1. indium gallium oxide (amorphous, 1 In per 5 Ga), O atom (bonded to 3 Ga at 1.89 to 1.91 Å) (the lower in coupling of 2 such), defect-free quenched configuration #1: r²SCAN with semicore states (remark: such values missed their lab check; a learned potential made the glass) ¹⁷O quadrupole coupling constant (C_Q) 4.50 MHz
2. an antiparallel bilayer of MgCl2 on H-MoTe2 in AbA CbA stacking, sites lettered from the bottom, anions in capitals, strained to a common lattice: rev-vdW-DF2 (remark: not checked against measurements) vacuum-aligned VBM (upper-side vacuum) -4.941 eV, E$_{CBM}$ − E$_{vac}$ (top side) -3.881 eV
3. gaseous SO(OH)2, name: sulfurous acid: ωB97X-D3(BJ) S-O bond length (min.) 1.453 angstrom, r$_{max}$(S–O) 1.617 angstrom, oxygen–hydrogen bond length 0.971 angstrom
4. cubic diamond (carbon), Mn in an interstitial position, ground-state configuration along the migration path: DFT (PBEsol) (remark: the same calculation in r2SCAN missed its lab check) relaxation volume for q = +1, E$_F$ at the VBM 15.3 Å3, V$_{rel}$ (q = +1, E$_F$ = CBM) 16.1 Å3
5. P21/c-phase Hf$_{0.5}$Zr$_{0.5}$O$_2$ with 12.5% of cation sites Al, 6.25% of cation sites Ti and 3.12% of O sites vacant to compensate charge, 0 GPa, Hf$_{13}$Zr$_{13}$Al$_4$Ti$_2$O$_{62}$ quasirandom supercell, single configuration: DFT (r2SCAN) average clamped static dielectric constant 19.0, lowest principal static κ at fixed strain 16.2, middle eigenvalue of the static dielectric tensor at fixed strain 19.4, largest eigenvalue of the static dielectric tensor at fixed strain 21.3
6. cubic rhodium silicide (space group P2$_1$3), free-standing [110] NW (diameter 1.07 nm), 46-atom Rh$_{23}$Si$_{23}$ repeat unit: PBEsol on rescaled r²SCAN geometries (remark: this method missed its lab check on elements' work functions) work function Φ 4.72 eV
7. Si(111), with one H on each top Si atom, ordered monolayer of the alkene C4H8 (Si-H* + R-CH=CH2 → Si-CH2CH2R*, R = ethyl), 3.91 molecules per nm², 2 per cell: BEEF-vdW on rev-vdW-DF2 geometries (remark: this kind of calculation missed its lab check; such changes were mostly too negative) surface-dipole contribution to the work function change on coating (vacuum-level step, no band bending) -0.72 eV
8. a free-standing (110) film of 4 cation layers cut from rutile (P42/mnm) GeO2, 2×1 cell, with 1 H2O taken up on each face per 36 Å² cell: r²SCAN+rVV10 (remark: the same calculation in HSE06 missed its lab check; sensitive to the arrangement of H; the k-mesh can miss a band edge) depth of the bulk valence band maximum below the average of the two surface vacuum levels 7.37 eV
9. isolated system of one neutral potassium atom and one neutral hafnium atom, in the lowest electronic state located: scalar-relativistic r²SCAN HOMO energy at 0.3 Å -4.77 eV, HOMO energy at 0.35 Å -4.64 eV, HOMO energy at 0.4 Å -4.32 eV, HOMO energy at 0.45 Å -4.03 eV, HOMO energy at 0.5 Å -4.01 eV, HOMO energy at 0.6 Å -4.37 eV
10. fourth intermediate in the aqueous cleavage of the Si-N bond of Si(NHSiH3)(NH2)2-NHSiH3 (a cluster model of silicon nitride) by acid hydrolysis with H3O⁺, 3 further explicit waters, etchant at 1 mol/L, associative path; at this point: adduct: ωB97M-V/SMD//B3LYP-D4 Wiberg bond index of the Si–N bond to the leaving group 0.42, IAO charge on the central Si atom 1.74 e, IAO charge q(N) of the leaving atom -0.93 e, Wiberg bond order (WBO) of the new silicon–oxygen bond 0.76
11. low quartz (silica), C dopant on an O site complexed with a B dopant on a Si site, charge 0, spin 1/2, about C1 symmetry, nucleus: O with 1 B at 1.35 Å and 1 Si at 1.61 Å, 2.46 Å from the atom with the most spin: hybrid DFT (HSE06) isotropic hyperfine parameter a for ¹⁷O -21.7 MHz, oxygen-17 anisotropic hyperfine constant b, defined by A∥ = a + 2b -2.20 MHz, ¹⁷O NQCC -5.30 MHz, nuclear quadrupole coupling asymmetry η 0.57, integrated spin magnetization in the atom's Voronoi volume 0.016 electrons, N$_s$↑ − N$_s$↓ in the atom's PAW sphere 0.002 electrons
12. pristine Mo(110), N atom (bonded to 2 C and Si, and to Mo of the surface) of intact adsorbed SiMe3(NEt2), θ = 0.89 nm⁻²: r²SCAN+rVV10 d_N-C 1.49 angstrom, d_N-Si 1.82 angstrom, N–Mo bond length to the surface 2.62 angstrom, height relative to the topmost heavy atom of the surface before adsorption 2.7 angstrom
13. amorphous Si3N4 with 4.3 NH2 and 4.3 NH per nm², reaction N-H* + RuCpEt(CO)2 → N-RuEt(CO)2* + CpH (RuCpEt(CO)2 = dicarbonyl(cyclopentadienyl)(ethyl)ruthenium) at a full inhibitor layer of acetylacetone (enol) (bound by Hacac + NH2* → C5H7O2* + NH3; 3.4 per nm²), 1.16 nm² cell, gas at 10 Pa: transition-state theory on rev-vdW-DF2//r²SCAN+rVV10 (remark: not checked against measurements; from a constrained structure, not a true saddle; its edge-sharing tetrahedra may be unusually reactive; one patch of a glass that a learned potential made; the slab has a lower form; with estimated vibrations) decadic logarithm of the rate coefficient in s⁻¹ for reaction out of the adsorbed state at 250 °C -41.3
14. vacant Ru site in amorphous Ru$_{46}$W$_{28}$N$_{26}$, mean across local environments, one per site: DFT (r2SCAN) (remark: not checked against measurements; a learned potential made the glass; only 2 sites gave a value; sites were chosen for an easy hop of the host's atom) activation barrier for an adjacent Ru atom to fill the vacancy 0.89 eV
15. HCHO adsorbed on bare Cu(111), coverage 1.14 per nm², intact: vdW-DF2 (remark: the same calculation in r2SCAN+rVV10 missed its lab check) adsorption energy (negative if bound) -0.23 eV
16. Ir(C$_2$H$_4$)Cl$_2$ on Ir(111): r²SCAN+rVV10//rev-vdW-DF2 (remark: the same calculation in rev-vdW-DF2 missed its lab check; some starts fell apart, so it may be short-lived) ΔE$_{form}$ (ref. Ir(s), CH$_4$(g), HCl(g), H$_2$(g)) 0.26 eV
17. atomic N adsorbed on bare Ge(100), with buckled dimers (p(2×2)), coverage 0.78 per nm²: r²SCAN+rVV10 (remark: this method missed its lab check; the gap nearly closes, so it's sensitive to the cell and method; a bond of the surface opens) adsorption energy (negative if bound) -3.70 eV, adsorption energy referenced to half a gas-phase N$_2$ molecule 1.10 eV
18. hydroxylated MgO(111), 13.1 bridging OH/nm², reaction OH* + aniline → NHPh* + H2O (surface group's replacement), lateral cell area of 0.91 nm²: transition-state theory on ωB97M-V//r²SCAN+rVV10 (remark: not checked against measurements; a lower path may exist; the product isn't quite the equation's) common logarithm of the rate constant in s⁻¹ for the adsorbed reactant to cross the barrier at 100 °C -23.8, common logarithm of the rate constant in s⁻¹ for the adsorbed reactant to cross the barrier at 200 °C -16.2, common logarithm of the rate constant in s⁻¹ for the adsorbed reactant to cross the barrier at 300 °C -11.2, common logarithm of the rate constant in s⁻¹ for the adsorbed reactant to cross the barrier at 400 °C -7.7
19. H at an interstitial site in amorphous In-Zn oxide (In:Zn = 2:1 at. ratio), 168-atom supercell, sample 2: r²SCAN + transition-state theory (remark: a learned potential made the glass; the activation energy is too high, to judge by measurements) activation energy for defect diffusion (charge +1, 100–400 °C) 1.32 eV, Arrhenius pre-exponential of the diffusivity as log10(D$_0$ in cm²/s), q = +1, T = 100–400 °C -1.0
20. gas-phase reaction Ge(iBu)Cl3 → GeCl3 + iBu: a collision-limit estimate on CCSD(T)//PBE0-D3(BJ) (remark: not checked against measurements) upper-bound log10 k(p→∞) at 200 °C, with k in s⁻¹ -16.6, upper-bound log10 k(p→∞) at 300 °C, with k in s⁻¹ -10.2, upper-bound log10 k(p→∞) at 400 °C, with k in s⁻¹ -5.6
21. gas-phase dissociative ionization e⁻ + ZrF(NMe2)2 → ZrF(NMe2)⁺ + NMe2 + 2 e⁻: B2GP-PLYP-D3(BJ)//ωB97X-D3(BJ) (remark: not checked against measurements) thermochemical threshold at 0 K 10.18 eV
22. the gas-phase dissociative ionization e⁻ + HfCp(OH)2 → Hf(OH)2⁺ + Cp + 2 e⁻: PBE0-D3(BJ)//ωB97X-D3(BJ) (remark: not checked against measurements) thermochemical threshold at 0 K 10.69 eV
23. the product complex of the gas-phase reaction Ru(EtCp)(dmpd) + Si(NH2)4 → Ru(NHSi(NH2)3)(EtCp) + Hdmpd, singlet; second reactant: a molecular model of an amino group; surface modeled: silicon nitride; Hdmpd: 2,4-dimethyl-1,3-pentadiene, dmpd: 2,4-dimethylpentadienyl: ωB97X-D3(BJ) ΔS(298 K, 1 bar) relative to separated reactants -181.0 J/(mol K), Hirshfeld partial charge summed over the first reactant's atoms 0.29 e
24. a free-standing (001) film of 4 cation layers cut from monoclinic (P21/c) HfO2, bare: one-shot HSE06 on r²SCAN+rVV10 orbitals and geometries (remark: not checked against measurements) surface energy per unit area (mean of both faces) 1.6 J/m^2, energy with respect to the bulk monoclinic (P21/c) phase 654.4 meV per cation